{"compound": "Be2ZnSSe2", "space_group": "Cmc2_1", "method": "PBEsol", "energy of formation [eV per atom]": -0.83}
{"compound": "In2B5N4As3", "space_group": "Cm", "method": "AM05", "remark": "doubtful: it includes the strain energy of another functional's geometry", "energy of formation [eV per atom]": -0.17}